| Compound | Symmetry | Method | Enthalpy of formation [eV per atom] |
|---|---|---|---|
| PtGd2BaO5 | P4/mbm, tetragonal | r²SCAN | -2.90 |
| Ruddlesden–Popper Ta2SrK2O7 | - | r²SCAN | -3.01 |